Within DFT-r2SCAN, the (110) surface of tetragonal AlGa₁₅Se₃₂Te₈ (I4̄) is found to have a surface energy of 0.23 J/m².
The (112) surface of tetragonal MnCoAl₅ intermetallic (P4/mmm) was studied in DFT-r2SCAN, where its E_ads(Cl) from r2SCAN equals -1.645 eV.
Within DFT-r2SCAN, Li2PbGeS4 (I-42m) is found to have a volume per atom of 21.0 Å³ per atom.
A Nᵢ center in trigonal iridium silicide (Ir₃Si₂) (P3̄m1) was studied in DFT (LDA), where its binding energy of a single interstitial N atom equals -2.61 eV, its ΔV_rel(N_i) equals 7.6 Å3 and its change in total magnetization of the cell upon insertion of one N atom equals 0.00 μ_B.
Within DFT-r2SCAN, the (113) surface of orthorhombic hafnium zirconium arsenide (Hf₂ZrAs) (Cmcm) is found to have a work function φ of 3.59 eV.
An Asᵢ center in orthorhombic platinum germanide (Pt₂Ge₃) (Pnma) was studied in DFT-r2SCAN, where its ΔV_rel(As_i) equals 23.7 Å3 and its change in total magnetization of the cell upon insertion of one As atom equals 0.00 μ_B.
Within r²SCAN+rVV10, monoclinic niobium tungsten sulfide (NbWS₄) (Pm) is found to have a bulk modulus B0 of 57 GPa.
Within DFT-r2SCAN, the (211) surface of tetragonal Al₁₁O₂₄SbSe₂Sr₈ (P4̄) is found to have a surface energy of 1.09 J/m².
orthorhombic Ge₃SiTm₄ (Pmm2) was studied in DFT-r2SCAN, where its volume per atom equals 21.2 Å³ per atom.
orthorhombic neodymium nickel germanide (NdNiGe₃) (Cmmm) was studied in DFT-r2SCAN, where its density equals 7.48 g/cm^3, its energy above the convex hull of competing phases equals 2 meV per atom and its N(EF) equals 0.26 per eV per atom.
Within DD-r²SCANH with spin-orbit coupling, chalcopyrite CuGaTe2 (I-42d) is found to have a calculated E_gap of 1.02 eV. When it is measured, the band gap is 1.18 eV (chalcopyrite).
Within DFT-HSE06, HP3-S₂Si (anion: S) is found to have a ΔE_rxn for hydrolytic decomposition yielding H₂S of -1.10 eV per H₂O.